First-principles data

Hf3Pt2SSe9 [P3m1], -0.5% uniaxial strain parallel to [1-100] by HSE06 hybrid DFT → calculated Eg 0.74 eV